## wurtzite zinc oxide, silver–vacancy complex (AgZn–VO), charge -1, atom: Ag with 3 O at 2.36 Å and 3 Zn at 2.55 to 2.56 Å, part of the defect
r²SCAN ΔSCF results
remark: such values missed their lab check, which had only other elements
core-level Ag 3d binding-energy shift (relative to Ag on Zn's site at charge -1): 1.22 eV
initial-state part of the Ag 3d shift (relative to Ag on Zn's site at charge -1): 1.94 eV
final-state (screening) part of the Ag 3d shift (relative to Ag on Zn's site at charge -1): -0.72 eV

## monoclinic HfO2 [P21/c], interstitial Ag, charge +1, atom: Ag with 6 O at 2.13 to 2.64 Å and 3 Hf at 2.57 to 2.84 Å, part of the defect
PBEsol ΔSCF on r²SCAN geometries results
remark: such values missed their lab check, which had only other elements
core-level Ag 3d binding-energy shift (relative to Ag on Hf's site at charge -3): 3.38 eV